TiTaW2Mo4 (No. 166), (0001) in-plane biaxial strain of +1% by DFT-PBEsol → volume 16 Å³/atom
Cu2PtNi (No. 160) by MACE-MPA-0 (machine-learned potential) → volume 13 Å³/atom